Q: What does HSE06-D3(BJ)//r²SCAN+rVV10 give for the reaction O-H* + O-InEt2* → (O)2InEt* + C2H6 (later ligand exchange; following O-H* + InEt3 → O-InEt2* + C2H6; the grafted In is bonded to one O and one OH of the surface) on amorphous SiO2 with 4.1 OH per nm² (1.45 nm² cell) (remark: r2SCAN+rVV10 missed its lab check on barriers; one patch of a glass that a learned potential made)?
A: The reaction barrier is 1.35 eV and the activation barrier for the reverse reaction, starting from the adsorbed products is 1.50 eV.